Simulation summary

HSE06 predicts that tetragonal SnGe$_{3}$C$_{6}$ (space group I$\bar{4}$m2, #119) (remark: doubtful) has a calculated band gap of 0.45 eV.
MN12-SX gives monoclinic LiSeAsS (space group Cm, #8) (-1% isotropic strain within the (100) plane) a calculated band gap of 0.97 eV.
r²SCAN predicts that monoclinic Mg$_{2}$InAl$_{2}$ (space group P2/m, #10) has a calculated band gap of 0.00 eV.
AM05 predicts that orthorhombic Sc$_{2}$TaCo (space group Imm2, #44) (+1% isotropic strain within the (010) plane) has a calculated band gap of 0.00 eV.
PBEsol predicts that orthorhombic CuPtNi$_{2}$Al$_{2}$ (space group Amm2, #38) ([001] axis strained uniaxially by -1.6%) has a calculated band gap of 0.00 eV.
HSE06 gives rhombohedral Ag$_{3}$CuSe$_{2}$ (space group R32, #155) (-0.5% isotropic strain within the (11$\bar{2}$0) plane) a calculated band gap of 0.47 eV.
HSE06+D3(BJ) gives trigonal W$_{2}$TiS$_{2}$Se$_{4}$ (space group P3m1, #156) a calculated band gap of 0.00 eV.
r²SCAN predicts that CaAuO2 (space group Cmmm) (on the lattice of SrAuO2) has a calculated band gap of 0.00 eV.